formula	space group	functional	density of states at the Fermi level [per eV per atom]
ScPd4Zn5	P4/mmm, tetragonal	r2SCAN	0.43
Mg3Pd2Sn2	C2/m, monoclinic	r2SCAN	0.29
Ti2CrAu	P4/mmm, tetragonal	r2SCAN	0.81
Fe6NiPd5	Immm	r2SCAN	0.59
Ta2VS6	C2/m, monoclinic	r²SCAN+rVV10	0.28
TaWFe4	F-43m, cubic	r2SCAN	0.50
Zr5Ga	P-62m, hexagonal	r2SCAN	0.76
Na3Ce3TiS8	R-3m, rhombohedral	r2SCAN	0.46
PrPd2Si	Pnma	r2SCAN	0.41
Mg3Pt2Al	Fd-3m, cubic	r2SCAN	0.37
YCoIn4Ga	P4/mmm	r2SCAN	0.35
Ta3Nb2Al	Cmmm, orthorhombic	r2SCAN	0.83
Ti3Nb2	I4/mmm	r2SCAN	1.21
La4BiSb2Te	P2/m, monoclinic	r²SCAN+rVV10	0.29
WPd12	Im-3, cubic	r2SCAN	0.76
La3Sn	I4/mmm, tetragonal	r2SCAN	1.06
La3MgAl2O9	P-3m1, trigonal	r2SCAN	0.42
Co5Rh	Cmmm, orthorhombic	r2SCAN	0.76
Ta3V2B6	Cmmm, orthorhombic	r2SCAN	0.28
CaPt2Ge3	C2/m, monoclinic	r2SCAN	0.32
V6PtGa	Pm-3, cubic	r2SCAN	0.91
BaCu6Si2	P4/mmm, tetragonal	r2SCAN	0.36
Sc4IrIn3	P4/mmm, tetragonal	r2SCAN	0.46
Mn6Si5	Ibam, orthorhombic	r2SCAN	0.31